DFT results

(2×2) adatom and rest-atom reconstruction of bare Si(111), O atom (bonded to H and C, and to Si of the surface) of intact adsorbed MeOH, adsorption density 0.65 nm⁻²
functional: r2SCAN on r2SCAN+rVV10 geometries
remark: the real surface's full reconstruction is left out; less sure, as electrons probably drifted into a level that the hole pulls down
O Bader charge (core-hole state, incl. hole charge): -0.83 e
extra electrons in the adsorbate's Bader volumes with the core hole relative to the ground state (overestimate of charge transfer): 0.27

OH/4H-SiC(0001) (1 OH on every top-layer Si), surface O atom (bonded to H and Si, and to Zr of the adsorbate; donating an H bond to O; 0.1 Å above the adsorbate-free surface's top heavy atom) beside intact adsorbed Zr(NMe2)4, adsorption density 1.02 nm⁻²
functional: r2SCAN on r2SCAN+rVV10 geometries
remark: an idealized termination; at best metastable, as a reacted form is lower
ground-state QTAIM charge of O: -1.51 e
O Bader charge (core-hole state, incl. hole charge): -0.92 e

monoclinic HfO2 (P21/c), In on Hf's site next to Mg on Hf's site, charge -1
functional: DFT (r2SCAN)
partial charge q from Bader analysis of one O atom 3.0 Å away from the defect center, the higher in signed value of 2 types there: -0.77 e
2-atom average QTAIM charge for the lower-valued of 2 kinds of O site 3.1 Å from the defect centre: -1.33 e
partial charge q from Bader analysis of one O atom 3.1 Å away from the defect center, the higher in signed value of 2 types there: -1.28 e
Bader atomic charge at a single O site (distance to defect centre: 3.8 Å): -1.33 e
Bader atomic charge at a single O site (distance to defect centre: 3.9 Å): -1.37 e
Bader atomic charge at a single Hf site (distance to defect centre: 4.4 Å): 2.64 e

α-cristobalite SiO2(101) with 4.9 single silanols per nm², O atom (in C2H6ClO3Si; bonded to O and C; accepting an H bond from O) of the adsorbed product of the step O-SiMe2Cl* + O3 → O-SiMeCl(OOOMe)* (earlier: SiMe2Cl2 binds at O-H and loses Cl as HCl), coverage 0.61 per nm²
functional: r2SCAN on r2SCAN+rVV10 geometries
remark: the product may have lower forms; less sure, as electrons probably drifted into a level that the hole pulls down
O Bader charge (core-hole state, incl. hole charge): -0.32 e
extra electrons in the adsorbate's Bader volumes with the core hole relative to the ground state (overestimate of charge transfer): 0.08

antiferrodistortive O<sub>3</sub>SrTi, La-for-Sr substitution neighboring a missing O atom (LaSr–VO), charge +3, on the O site with 2 Ti at 1.96 Å and 4 Sr at 2.67–2.85 Å
functional: DFT (r2SCAN)
⟨q<sub>Bader</sub>⟩ over 5 O atoms at 3.6 Å from the defect centre: -1.30 e
Bader atomic charge at a single O site (distance to defect centre: 4.0 Å): -1.30 e
⟨q<sub>Bader</sub>⟩ over 2 O atoms at 4.1 Å from the defect centre: -1.25 e
Bader atomic charge at a single O site (distance to defect centre: 4.8 Å): -1.28 e
Bader atomic charge at a single Sr site (distance to defect centre: 5.0 Å): 1.64 e
Bader atomic charge at a single O site (distance to defect centre: 6.3 Å): -1.28 e

O<sub>2</sub>Ru (P4<sub>2</sub>/mnm), structure type: rutile
functional: DFT (r2SCAN)
Bader atomic charge on O, site with 3 Ru neighbours: -0.92 e
Bader atomic charge on Ru, site with 6 O neighbours: 1.84 e

ordered Hf<sub>0.5</sub>Zr<sub>0.5</sub>O<sub>2</sub> (Pc), Si-for-Hf substitution neighboring a Ta-for-Hf substitution (SiHf–TaHf), polar orthorhombic phase, alternating Hf/Zr (001) layers, charge state +1
functional: DFT (r2SCAN)
Bader atomic charge at a single O site (distance to defect centre: 1.3 Å): -1.27 e
Bader atomic charge at a single O site (distance to defect centre: 1.5 Å): -1.21 e
Bader atomic charge at a single O site (distance to defect centre: 2.1 Å): -1.49 e
q<sub>Bader</sub>(O) for one atom 2.5 Å from the defect center (lower of 2 distinct values at this distance): -1.51 e
partial charge q from Bader analysis of one O atom 2.5 Å away from the defect center, the higher in signed value of 2 types there: -1.29 e
q<sub>Bader</sub>(O) for one atom 2.9 Å from the defect center (lower of 2 distinct values at this distance): -1.51 e

(-111)-oriented monoclinic ZrO<sub>2</sub> after surface hydroxylation (4.5 × 10¹⁴ OH/cm² in bridging sites), O atom (bonded to C, and to Zr of the surface) of intact adsorbed butanal, adsorption density 0.75 nm⁻²
functional: r2SCAN on r2SCAN+rVV10 geometries
remark: a bond of the surface opens
ground-state QTAIM charge of O: -1.27 e
O Bader charge (core-hole state, incl. hole charge): -0.74 e
extra electrons in the adsorbate's Bader volumes with the core hole relative to the ground state (overestimate of charge transfer): 0.30